{"formula": "a-InGaZnO4 (cooling rate 270 K/ps)", "case": "O atom (bonded to 1 In and 3 Zn; 2.89 Å from the defect) at an O vacancy (charge 0; the missing O was bonded to 1 In and 2 Zn; nearest metals Zn at 1.4 Å, In at 1.7 Å, Zn at 1.8 Å, In at 3.2 Å and Zn at 3.5 Å)", "xc": "LAK on r2SCAN geometries", "remark": "such values missed their lab check; a learned potential made the glass; the structure isn't a minimum in HSE06", "quadrupole coupling C_Q of ¹⁷O [MHz]": 1.93}
{"formula": "supported Cu_4 cluster on a graphene sheet", "case": "lowest-energy geometry found, no chemical reaction with the support", "xc": "r2SCAN+rVV10", "remark": "this method missed its lab check", "binding energy per atom against isolated adatoms (positive if bound) [eV]": 1.40, "energy to detach one atom as an isolated adatom [eV]": 1.88, "energy per atom relative to the bulk metal [eV]": 2.12, "binding energy per atom against free atoms (positive if bound) [eV]": 2.02, "energy to split into adsorbed clusters of 2 and 2 atoms [eV]": 1.45}
{"formula": "aqueous cleavage of the Si-O bond of Si(OH)2F-OSiH3 (a cluster model of SiO2) by water (helped by NH4⁺)", "case": "3 extra explicit H2O, [etchant] = 1 M, associative pathway", "xc": "PBE0-D3(BJ)/SMD//B3LYP-D4", "remark": "this method missed its lab check; in ωB97M-V/SMD it lies below a neighboring minimum, so is no barrier from that side", "Gibbs energy of the second transition state relative to the separated reactants (H transfer, 25 °C) [kJ/mol]": 47.0, "Gibbs energy of the third transition state relative to the separated reactants (H transfer, 25 °C) [kJ/mol]": 52.2}
{"formula": "MoP", "sg": "P-6m2", "case": "Co migration by the interstitial mechanism", "xc": "RPBE on r2SCAN geometries", "remark": "not checked against measurements", "migration barrier (along [001]) [eV]": 1.79, "upper bound on the migration barrier (in all three dimensions) [eV]": 3.31, "solution energy at the highest saddle (against bulk Co) [eV]": 4.17}